harmonic transition-state theory on RPBE//rev-vdW-DF2 gives the reaction HfCp(NH)Cl2* → Hf(HCl)CpNCl* on Hf/N-terminated HfN(100) (remark: no saddle, and the path may rise further) a log10 kf(200 °C) in s⁻¹ of -18.6, a log10 kf(300 °C) in s⁻¹ of -13.0, a log10 kf(400 °C) in s⁻¹ of -9.0 and a log10 of the reverse rate constant in s⁻¹ at 300 °C of 13.1.
HSE gives a Mo-on-Al substitution in wurtzite aluminum nitride (charge 0, spin 1/2, about Cs symmetry, nucleus: N with 3 Al at 1.87 Å and 1 Mo at 2.22 Å, 2.22 Å from the atom with the most spin) (remark: the ground state is unsure) a ¹⁴N A-tensor eigenvalue of smallest magnitude of 0.16 MHz, a ¹⁴N A-tensor eigenvalue of intermediate magnitude of -3.47 MHz, a ¹⁴N hyperfine A-tensor eigenvalue with the largest absolute value of -3.88 MHz and a core-polarization contribution to the ¹⁴N isotropic hyperfine coupling constant of -0.29 MHz.
r2SCAN+rVV10 predicts that one Cs adatom on freestanding monolayer h-BN with a ring vacancy of six atoms (as adsorbed, periodic sheet model with 66 atoms) has an E_HOMO − E_vac (atom side) of -3.54 eV and an energy of the lowest unoccupied state referenced to the atom-side vacuum level of -2.29 eV.
GGA-PBEsol gives Ar at a Σ = 19 (116)[1-10] symmetric tilt GB in body-centred cubic Mo (0.61 nm² per solute atom) (remark: only its sign in r2SCAN was checked against measurements) a change in ideal work of separation per segregant atom, Rice-Wang thermodynamic model, segregant at its most favourable site on either fracture surface (negative if embrittling) of -5.45 eV.
r²SCAN gives an O atom (bonded to 1 Ga and 3 Zn; to 1 Ga and 2 Zn without the defect; 3.15 Å from the defect) at interstitial H (charge -1; as H on metal; nearest metals Zn at 1.6 Å, Zn at 1.7 Å, Ga at 2.8 Å, Ga at 3.3 Å and Zn at 3.4 Å) in amorphous gallium zinc oxide with an atomic Ga:Zn ratio of 1:1 (remark: such values missed their lab check; a learned potential made the glass; usually not the lowest form at this charge; includes a lasting rearrangement of the glass; the sign means little, as η is near 1) a ¹⁷O QCC (C_Q) of -2.84 MHz and a quadrupolar asymmetry of 1.
HSE06-D3(BJ)//r2SCAN+rVV10 predicts that the reaction Hf(NMe2)4 → Hf(NMe2)3* + NMe2* (dissociative adsorption) on rutile-phase SnO2(110) without adsorbates (1.29 nm² slab cell) (remark: not checked against measurements; charge probably enters the slab's conduction band, so it's sensitive to the k-mesh and method; sensitive to the slab's thickness) has an energy of reaction from isolated reactants to product, at the best site identified of -5.66 eV.
RPBE//rev-vdW-DF2 gives the reaction Ti(N(CH3)2)3(Cp)* + H* → Ti(N(CH3)2)3* + CpH* on Si-terminated C49-TiSi2(021) (axes a < c < b) (remark: the path may rise further; only an estimate, as no saddle converged) an E_act vs. separately adsorbed reactants of 1.98 eV.
r2SCAN ΔSCF on r2SCAN+rVV10 geometries predicts that a surface Zr atom (bonded to 6 O; 1.2 Å below the adsorbate-free surface's top heavy atom) beside the adsorbed product of the step O-H* + (O)2Zr(C5H5)(NMe2)* → (O)3Zr(C5H5)* + HNMe2 (earlier: ZrCp(NMe2)3 binds at O-H and loses NMe2 as HNMe2, then the grafted group loses NMe2 as HNMe2 to another O-H) on hydroxylated m-ZrO2(-111) at a bridging OH coverage of 4.5 nm⁻² (areal coverage of 0.75 per square nanometer) (remark: its lab check passed, but had no case like this; the product may have lower forms; less sure for a transition metal in a compound) has a Zr 3d5/2 core-level shift with respect to the substrate line of 0.56 eV, a Zr 3d5/2 core-level shift excluding final-state screening, relative to the same line of the substrate of 0.47 eV and a Zr 3d5/2 final-state shift vs. the substrate line of 0.09 eV.
HSE predicts that V_Ga near the SiO2/Al0.25Ga0.75N interface on the polar faces of Al0.25Ga0.75N (at 5.8 Å into Al0.25Ga0.75N off interface 1, the Al0.25Ga0.75N (0001) metal-polar face bordering SiO2, with bonds to 4 N) (remark: one site in one model; this method missed its lab check) has a 14N isotropic hyperfine interaction at the main spin-bearing atom, charge state -2 of 37.7 MHz.
ωB97X-D3(BJ) predicts that the gas-phase oxidative addition of CH3OH to RhCl(PF3) to form RhH(CH3O)Cl(PF3) has a Hirshfeld atomic charge q(Rh) in the product of 0.39 e.
r2SCAN+rVV10 gives zinc-blende-type GaN alloyed with Mg and W at cation fractions of 6.25% and 2.08%, respectively (fully relaxed, single Ga44Mg3WN48 SQS) a mean qB(Ga) of 1.65 e, a mean qB(Mg) of 1.69 e, a mean qB(W) of 2.47 e and a mean qB(N) of -1.67 e.
PBE0-D3(BJ)/SMD//B3LYP-D4 predicts that the aqueous oxidation of the Si-H bond of SiH(CH3)2-H (a cluster model of hydrogen-rich SiC or SiCO) by peracetic acid (+3 explicit H2O, 1 M etchant, 1-step oxidation) (remark: this method missed its lab check) has a ΔG of the reactant complex vs. separated reactants (25 °C) of 22.3 kJ/mol, a relative Gibbs free energy of the TS (separated reactants = 0, 25 °C, forms Si-O and H-O, breaks Si-H and O-O, transfers 2 H) of 106.9 kJ/mol and a product-complex free energy at 25 °C, referenced to the free reactants of -412.4 kJ/mol.